Calculated properties

## gas-phase dissociation SiF3(NHtBu)⁺ → SiF3 + NHtBu⁺ (rearranged)
ωB97M-V//ωB97X-D3(BJ) results
remark: not checked against measurements
E_diss at 0 K: 0.64 eV

## the gas-phase dissociation OsO2F⁺ → OsO2⁺ + F
ωB97M-V//ωB97X-D3(BJ) results
remark: not checked against measurements; spin-contaminated
E_diss at 0 K: 4.70 eV

## gas-phase dissociation Ru(allyl)(cod)⁺ → Ru(cod) + allyl⁺, cod: 1,5-cyclooctadiene
ωB97M-V//ωB97X-D3(BJ) results
remark: not checked against measurements
E_diss at 0 K: 4.62 eV

## gas-phase dissociation Fe(CO)4(NCMe)⁺ → Fe(CO)4⁺ + MeCN, NCMe: acetonitrile
ωB97M-V//ωB97X-D3(BJ) results
remark: not checked against measurements; far from the other functionals; the double hybrid and the other functionals disagree; a ground state's spin is unsure
E_diss at 0 K: 1.65 eV

## gas-phase dissociation CuEt⁺ → Cu + C2H5⁺
ωB97M-V//ωB97X-D3(BJ) results
remark: not checked against measurements
E_diss at 0 K: 2.17 eV

## O⁻ formation from gas-phase WO2I2⁻ by neutral loss of WOI2
ωB97M-V//ωB97X-D3(BJ) results
remark: not checked against measurements; unsure, as CCSD(T) disagrees
E_diss at 0 K: 7.93 eV

## Cl⁺ formation from AuCl⁺ by Au loss in the gas phase
ωB97M-V//ωB97X-D3(BJ) results
remark: not checked against measurements; includes a large, rough spin-orbit shift
E_diss at 0 K: 5.67 eV

## the gas-phase dissociation Ni(CO)3(PF3)⁻ → Ni(CO)3⁻ + PF3
ωB97M-V//ωB97X-D3(BJ) results
remark: not checked against measurements
E_diss at 0 K: 0.32 eV

## gas-phase dissociation In(SiMe3)Cl2⁻ → InCl2 + SiMe3⁻
ωB97M-V//ωB97X-D3(BJ) results
remark: not checked against measurements
E_diss at 0 K: 3.52 eV

## the gas-phase dissociation GaH2(NHtBu)⁺ → GaH(NHtBu) + H⁺
ωB97M-V//ωB97X-D3(BJ) results
remark: not checked against measurements
E_diss at 0 K: 8.79 eV

## reaction SCl2⁺(g) → SCl(g) + Cl⁺(g)
ωB97M-V//ωB97X-D3(BJ) results
remark: not checked against measurements
E_diss at 0 K: 6.18 eV

## the gas-phase dissociation AlMe(NEtMe)⁻ → Al(NEtMe) + CH3⁻
ωB97M-V//ωB97X-D3(BJ) results
remark: not checked against measurements
E_diss at 0 K: 2.57 eV

## gas-phase dissociation Mo(EtCp)(CO)2⁻ → Mo(CO)2⁻ + EtCp
ωB97M-V//ωB97X-D3(BJ) results
remark: not checked against measurements
E_diss at 0 K: 4.85 eV

## BCl3(OH2)⁺ → BCl2(OH2)⁺ + Cl (gas phase)
ωB97M-V//ωB97X-D3(BJ) results
remark: not checked against measurements
E_diss at 0 K: 0.40 eV

## ScFCl2⁺ → ScFCl⁺ + Cl (gas phase)
ωB97M-V//ωB97X-D3(BJ) results
remark: not checked against measurements
E_diss at 0 K: 1.36 eV

## reaction SnOF2⁺(g) → SnOF(g) + F⁺(g)
ωB97M-V//ωB97X-D3(BJ) results
remark: not checked against measurements
E_diss at 0 K: 10.32 eV

## V(O)H⁺ → VH⁺ + O (gas phase)
ωB97M-V//ωB97X-D3(BJ) results
remark: not checked against measurements; unsure, as CCSD(T) disagrees
E_diss at 0 K: 4.86 eV

## gas-phase dissociation tBuI⁻ (in loosely held pieces) → CH3CICH3⁻ + CH3, parent molecule: tert-butyl iodide
ωB97M-V//ωB97X-D3(BJ) results
remark: not checked against measurements
E_diss at 0 K: 3.76 eV

## the gas-phase dissociation MoCl3(NH2)⁺ → MoCl3⁺ + NH2
ωB97M-V//ωB97X-D3(BJ) results
remark: not checked against measurements
E_diss at 0 K: 3.97 eV

## gas-phase reaction Rh(CO)(NO)⁻ → Rh(NO)⁻ + CO
ωB97M-V//ωB97X-D3(BJ) results
remark: not checked against measurements; the double hybrid and the other functionals disagree; spin-contaminated
E_diss at 0 K: 2.07 eV

## the gas-phase dissociation IrMeF⁻ (rearranged) → IrF + CH3⁻
ωB97M-V//ωB97X-D3(BJ) results
remark: not checked against measurements; includes a large, rough spin-orbit shift; unsure, as CCSD(T) disagrees; a ground state's spin is unsure
E_diss at 0 K: 4.76 eV

## gas-phase dissociation Mo(O)MeCl⁻ → MoMeCl⁻ + O
ωB97M-V//ωB97X-D3(BJ) results
remark: not checked against measurements
E_diss at 0 K: 6.71 eV

## BH2⁻ + NH3 dissociation channel of gas-phase BH2(NH3)⁻ (a loose complex of fragments)
ωB97M-V//ωB97X-D3(BJ) results
remark: not checked against measurements; a ground state's spin is unsure
E_diss at 0 K: 2.70 eV

## gas-phase dissociation Ti(iPr)(OMe)3⁻ → Ti(OMe)3⁻ + iPr
ωB97M-V//ωB97X-D3(BJ) results
remark: not checked against measurements
E_diss at 0 K: 2.37 eV

## gas-phase dissociation SnH3Ph⁺ → SnH2Ph⁺ + H
ωB97M-V//ωB97X-D3(BJ) results
remark: not checked against measurements
E_diss at 0 K: 1.09 eV

## gas-phase reaction BCl2(O2CH)⁻ → BCl2⁻ + O2CH
ωB97M-V//ωB97X-D3(BJ) results
remark: not checked against measurements
E_diss at 0 K: 5.08 eV

## the gas-phase dissociation CH2FO⁻ → CH2F⁻ + O, parent molecule: fluoromethoxy radical
ωB97M-V//ωB97X-D3(BJ) results
remark: not checked against measurements
E_diss at 0 K: 6.66 eV

## unimolecular dissociation pathway Si(SiH3)2⁻ → SiH3⁻ + Si(SiH3) in vacuum
ωB97M-V//ωB97X-D3(BJ) results
remark: not checked against measurements
E_diss at 0 K: 3.24 eV

## gas-phase dissociation Sn(allyl)Me3⁻ → SnMe3⁻ + allyl
ωB97M-V//ωB97X-D3(BJ) results
remark: not checked against measurements; the ion is at best metastable
E_diss at 0 K: 0.27 eV

## the gas-phase dissociation CuCl(PF3)⁺ → CuCl⁺ + PF3
ωB97M-V//ωB97X-D3(BJ) results
remark: not checked against measurements; the double hybrid and the other functionals disagree
E_diss at 0 K: 1.58 eV

## gas-phase reaction (SiF3)2O⁻ → SiF3O⁻ + SiF3, parent molecule: hexafluorodisiloxane
ωB97M-V//ωB97X-D3(BJ) results
remark: not checked against measurements; the ion is at best metastable
E_diss at 0 K: 1.97 eV

## gas-phase dissociation Ti(vinyl)Cl3⁻ → TiCl3⁻ + C2H3
ωB97M-V//ωB97X-D3(BJ) results
remark: not checked against measurements; unsure, as CCSD(T) disagrees
E_diss at 0 K: 2.82 eV